CCSD(T)//ωB97X-D3(BJ) predicts that gaseous CoHCl2 (name: dichlorohydridocobalt) (remark: not checked against measurements; not a one-electron transition, so may not be a spectrum's first strong band) has a VDE of the anion of 4.39 eV.

r²SCAN-D4//ωB97X-D3(BJ) predicts that gaseous Zr(NH2)2 (name: diamidozirconium) (remark: not checked against measurements) has a VDE of the anion of 0.38 eV.

r²SCAN-D4//ωB97X-D3(BJ) gives gaseous Mo(NtBu)2 (name: bis(tert-butylimido)molybdenum) (remark: not checked against measurements) a VDE of the anion of 1.69 eV.

r²SCAN-D4//ωB97X-D3(BJ) predicts that gaseous RhMeCl2 (name: dichloro(methyl)rhodium) (remark: not checked against measurements) has a VDE of the anion of 3.16 eV.

B2GP-PLYP-D3(BJ)//ωB97X-D3(BJ) predicts that gaseous ZnEt2(OH2) (name: aquadiethylzinc) (remark: not checked against measurements; the ion is at best metastable) has an anion vertical detachment energy (anion consists of loosely bound fragments) of 0.58 eV.

PBE0-D3(BJ)//ωB97X-D3(BJ) gives gaseous Ni(OMe) (name: methoxonickel) (remark: not checked against measurements; a ground state's spin is unsure; not a one-electron transition, so may not be a spectrum's first strong band) a VDE of the anion of 1.24 eV.

ωB97M-V//ωB97X-D3(BJ) predicts that gaseous MoF5(SMe) (name: pentafluoro(methanethiolato)molybdenum) (remark: not checked against measurements; spin-contaminated) has a VDE of the anion of 4.44 eV.

r²SCAN-D4//ωB97X-D3(BJ) predicts that gaseous 2-C4F8 (name: (E)-octafluoro-2-butene) (remark: not checked against measurements; the ion is twisted about the double bond) has a VDE of the anion of 2.57 eV.